Calculated properties

Ag2TaSbO6(211) surface in Imma
functional: DFT-r2SCAN
remark: perhaps lowered by a distortion
surface energy γ: 1.1 J m-2

GeW2O7 in P21
functional: r²SCAN+U+rVV10
volume per atom: 11 Å^3/atom